{"formula": "PbGaF7", "sg": "C2/m", "xc": "DD-r2SCANH with spin-orbit coupling", "excess of the least direct gap over the band gap by DD-r2SCANH [eV]": 0.00}
{"formula": "Zn11SnTe8Se4", "sg": "P1", "xc": "DD-r2SCANH with spin-orbit coupling", "excess of the least direct gap over the band gap by DD-r2SCANH [eV]": 0.48}
{"formula": "CdSiP2", "sg": "I-42d", "xc": "DD-r2SCANH with spin-orbit coupling", "excess of the least direct gap over the band gap by DD-r2SCANH [eV]": 0.00}
{"formula": "WSbAsSe2", "sg": "Pca2_1", "xc": "DD-r2SCANH with spin-orbit coupling", "excess of the least direct gap over the band gap by DD-r2SCANH [eV]": 0.26}
{"formula": "Cs2CuGaP2", "sg": "P4_2/m", "xc": "DD-r2SCANH with spin-orbit coupling", "excess of the least direct gap over the band gap by DD-r2SCANH [eV]": 0.00}
{"formula": "LiMg2AlS4", "sg": "Pmn21", "xc": "DD-r2SCANH", "excess of the least direct gap over the band gap by DD-r2SCANH [eV]": 0.00}
{"formula": "BiAlWO6", "sg": "P2_1/c", "xc": "DD-r2SCANH with spin-orbit coupling", "excess of the least direct gap over the band gap by DD-r2SCANH [eV]": 0.09}
{"formula": "AlSiC2", "sg": "P-3m1", "xc": "DD-r2SCANH", "excess of the least direct gap over the band gap by DD-r2SCANH [eV]": 1.02}
{"formula": "LuAu3O6", "sg": "C2/m", "xc": "DD-r2SCANH with spin-orbit coupling", "excess of the least direct gap over the band gap by DD-r2SCANH [eV]": 0.05}
{"formula": "Ba2ZrTiS6", "sg": "Cm", "xc": "DD-r2SCANH with spin-orbit coupling", "excess of the least direct gap over the band gap by DD-r2SCANH [eV]": 0.00}
{"formula": "SrBe3O4", "sg": "P-62c", "xc": "DD-r2SCANH with spin-orbit coupling", "excess of the least direct gap over the band gap by DD-r2SCANH [eV]": 0.00}
{"formula": "Ca2SnO4", "sg": "Pbam", "xc": "DD-r2SCANH with spin-orbit coupling", "excess of the least direct gap over the band gap by DD-r2SCANH [eV]": 0.11}
{"formula": "TaCu3Po3Se", "sg": "R3m", "xc": "DD-r2SCANH with spin-orbit coupling", "excess of the least direct gap over the band gap by DD-r2SCANH [eV]": 0.72}
{"formula": "ZrSiO4", "sg": "I41/amd", "xc": "DD-r2SCANH with spin-orbit coupling", "excess of the least direct gap over the band gap by DD-r2SCANH [eV]": 0.29}
{"formula": "Ge3SiO8", "sg": "P3121", "xc": "DD-r2SCANH with spin-orbit coupling", "excess of the least direct gap over the band gap by DD-r2SCANH [eV]": 0.03}
{"formula": "CdGaON", "sg": "Pca2_1", "xc": "DD-r2SCANH with spin-orbit coupling", "excess of the least direct gap over the band gap by DD-r2SCANH [eV]": 0.00}
{"formula": "LiSr3AlAs2Se2", "sg": "P2/m", "xc": "DD-r2SCANH with spin-orbit coupling", "excess of the least direct gap over the band gap by DD-r2SCANH [eV]": 0.00}
{"formula": "B3ON2F", "sg": "P21/c", "xc": "DD-r2SCANH", "excess of the least direct gap over the band gap by DD-r2SCANH [eV]": 0.05}
{"formula": "OsSiTe", "sg": "Pmn2_1", "xc": "DD-r2SCANH with spin-orbit coupling", "excess of the least direct gap over the band gap by DD-r2SCANH [eV]": 0.31}
{"formula": "Cu2BeSiSe2S2", "sg": "Pc", "xc": "DD-r2SCANH with spin-orbit coupling", "excess of the least direct gap over the band gap by DD-r2SCANH [eV]": 0.08}
{"formula": "kappa-Al2O3", "xc": "DD-r2SCANH", "excess of the least direct gap over the band gap by DD-r2SCANH [eV]": 0.00}
{"formula": "tialite (Al2TiO5)", "xc": "DD-r2SCANH", "excess of the least direct gap over the band gap by DD-r2SCANH [eV]": 0.26}
{"formula": "spinel Y2MgTe4", "xc": "DD-r2SCANH with spin-orbit coupling", "excess of the least direct gap over the band gap by DD-r2SCANH [eV]": 0.00}
{"formula": "β-PbO", "xc": "DD-r2SCANH with spin-orbit coupling", "excess of the least direct gap over the band gap by DD-r2SCANH [eV]": 0.41}
{"formula": "CuZnBeAlTe4", "sg": "I-4", "xc": "DD-r2SCANH with spin-orbit coupling", "excess of the least direct gap over the band gap by DD-r2SCANH [eV]": 0.01}
{"formula": "Be2Sn3Se3S3Cl4", "sg": "P-1", "xc": "DD-r2SCANH with spin-orbit coupling", "excess of the least direct gap over the band gap by DD-r2SCANH [eV]": 0.32}
{"formula": "tetragonal zircon BiVO4", "sg": "I4_1/amd", "xc": "DD-r2SCANH with spin-orbit coupling", "excess of the least direct gap over the band gap by DD-r2SCANH [eV]": 0.00}
{"formula": "monoclinic WO3", "sg": "P2_1/c", "xc": "DD-r2SCANH with spin-orbit coupling", "excess of the least direct gap over the band gap by DD-r2SCANH [eV]": 0.00}
{"formula": "ZnBe3Se4", "sg": "Pmn2_1", "xc": "DD-r2SCANH with spin-orbit coupling", "excess of the least direct gap over the band gap by DD-r2SCANH [eV]": 0.14}
{"formula": "ZnBe4Se5", "sg": "C2", "xc": "DD-r2SCANH with spin-orbit coupling", "excess of the least direct gap over the band gap by DD-r2SCANH [eV]": 0.00}
{"formula": "two-layer pseudowollastonite (CaSiO3)", "xc": "DD-r2SCANH", "excess of the least direct gap over the band gap by DD-r2SCANH [eV]": 0.04}
{"formula": "CsCdHfPSe2", "sg": "Cmcm", "xc": "DD-r2SCANH with spin-orbit coupling", "excess of the least direct gap over the band gap by DD-r2SCANH [eV]": 0.05}